Q: What does DFT-r2SCAN give for Rb3CaPb2F9 (#164)?
A: The Bader partial charge averaged over Rb sites is 0.92 e, the Bader partial charge averaged over Ca sites is 1.66 e, the Bader partial charge averaged over Pb sites is 1.58 e and the Bader partial charge averaged over F sites is -0.84 e.

Q: What does r2SCAN+rVV10 give for Li2CaGeBr6 (C2/c)?
A: The Bader partial charge averaged over Li sites is 0.90 e, the Bader partial charge averaged over Ca sites is 1.56 e, the Bader partial charge averaged over Ge sites is 1.03 e and the Bader partial charge averaged over Br sites is -0.73 e.

Task: estimate the DFT-r2SCAN result for VPd2Pt9 (#123).
Answer: Bader partial charge averaged over V sites 1.45 e, Bader partial charge averaged over Pd sites 0.16 e and Bader partial charge averaged over Pt sites -0.20 e

Task: estimate the DFT-r2SCAN result for Ti5Ta5Ge6 (#38).
Answer: Bader partial charge averaged over Ti sites 1.14 e, Bader partial charge averaged over Ta sites 0.64 e and Bader partial charge averaged over Ge sites -1.48 e

Task: estimate the DFT-r2SCAN result for LaCuIn2 (#139).
Answer: Bader partial charge averaged over La sites 1.28 e, Bader partial charge averaged over Cu sites -0.58 e and Bader partial charge averaged over In sites -0.35 e

Q: What does DFT-r2SCAN give for Ba2Ge (#62)?
A: The Bader partial charge averaged over Ba sites is 1.08 e and the Bader partial charge averaged over Ge sites is -2.17 e.

Task: estimate the DFT-r2SCAN result for Cu2P3O10 (#11).
Answer: Bader partial charge averaged over Cu sites 1.49 e, Bader partial charge averaged over P sites 3.89 e and Bader partial charge averaged over O sites -1.46 e

Task: estimate the DFT-r2SCAN result for BaPd5P2 (#71).
Answer: Bader partial charge averaged over Ba sites 1.32 e, Bader partial charge averaged over Pd sites -0.17 e and Bader partial charge averaged over P sites -0.23 e

Task: estimate the DFT-r2SCAN result for Ba2BiInO6 (Fm-3m).
Answer: Bader partial charge averaged over Ba sites 1.60 e, Bader partial charge averaged over Bi sites 2.62 e, Bader partial charge averaged over In sites 2.02 e and Bader partial charge averaged over O sites -1.31 e

Q: What does DFT-r2SCAN give for NaAcH2F6 (#15)?
A: The Bader partial charge averaged over Na sites is 0.92 e, the Bader partial charge averaged over Ac sites is 2.51 e, the Bader partial charge averaged over H sites is 0.74 e and the Bader partial charge averaged over F sites is -0.82 e.

Q: What does r2SCAN+rVV10 give for La6GeAs2Te3 (#12)?
A: The Bader partial charge averaged over La sites is 1.59 e, the Bader partial charge averaged over Ge sites is -1.91 e, the Bader partial charge averaged over As sites is -1.78 e and the Bader partial charge averaged over Te sites is -1.34 e.

Task: estimate the r2SCAN+rVV10 result for SrAg2Sb2 (#139).
Answer: Bader partial charge averaged over Sr sites 1.45 e, Bader partial charge averaged over Ag sites -0.15 e and Bader partial charge averaged over Sb sites -0.58 e

Task: estimate the DFT-r2SCAN result for Ba6Nb2O11 (#1).
Answer: Bader partial charge averaged over Ba sites 1.56 e, Bader partial charge averaged over Nb sites 2.77 e and Bader partial charge averaged over O sites -1.35 e

Q: What does DFT-r2SCAN give for SrMgNi4 (#216)?
A: The Bader partial charge averaged over Sr sites is 1.14 e, the Bader partial charge averaged over Mg sites is 1.52 e and the Bader partial charge averaged over Ni sites is -0.66 e.

Q: What does r2SCAN+U give for TlFeO3 (#62)?
A: The Bader partial charge averaged over Tl sites is 1.62 e, the Bader partial charge averaged over Fe sites is 1.93 e and the Bader partial charge averaged over O sites is -1.18 e.

Q: What does r2SCAN+rVV10 give for C18H8B2N4S4 (#2)?
A: The Bader partial charge averaged over C sites is 0.20 e, the Bader partial charge averaged over H sites is 0.09 e, the Bader partial charge averaged over B sites is 1.15 e, the Bader partial charge averaged over N sites is -1.18 e and the Bader partial charge averaged over S sites is -0.46 e.

Task: estimate the DFT-r2SCAN result for FeNi2Pt6 (P42/mnm).
Answer: Bader partial charge averaged over Fe sites 0.99 e, Bader partial charge averaged over Ni sites 0.44 e and Bader partial charge averaged over Pt sites -0.31 e

Task: estimate the DFT-r2SCAN result for ordered CaMg1.5Zn0.5 (#166).
Answer: Bader partial charge averaged over Ca sites 1.25 e and Bader partial charge averaged over Zn sites -2.20 e

Q: What does DFT-r2SCAN give for BaPd4Ga4 (I4/m)?
A: The Bader partial charge averaged over Ba sites is 1.31 e, the Bader partial charge averaged over Pd sites is -0.66 e and the Bader partial charge averaged over Ga sites is 0.33 e.

Q: What does DFT-r2SCAN give for scheelite LuNbO4 (#88)?
A: The Bader partial charge averaged over Lu sites is 2.28 e, the Bader partial charge averaged over Nb sites is 2.80 e and the Bader partial charge averaged over O sites is -1.27 e.

Q: What does DFT-r2SCAN give for La2SiO4(CN2) (P-1)?
A: The Bader partial charge averaged over La sites is 2.23 e, the Bader partial charge averaged over Si sites is 3.30 e, the Bader partial charge averaged over C sites is 1.73 e, the Bader partial charge averaged over O sites is -1.57 e and the Bader partial charge averaged over N sites is -1.60 e.

Task: estimate the r2SCAN+rVV10 result for Sr8As2N3 (#12).
Answer: Bader partial charge averaged over Sr sites 1.33 e, Bader partial charge averaged over As sites -2.13 e and Bader partial charge averaged over N sites -2.03 e

Q: What does DFT-r2SCAN give for Ag2AuF3 (#12)?
A: The Bader partial charge averaged over Ag sites is 0.91 e, the Bader partial charge averaged over Au sites is 0.23 e and the Bader partial charge averaged over F sites is -0.68 e.

Q: What does DFT-r2SCAN give for TbPtGa (#62)?
A: The Bader partial charge averaged over Tb sites is 1.63 e, the Bader partial charge averaged over Pt sites is -1.73 e and the Bader partial charge averaged over Ga sites is 0.10 e.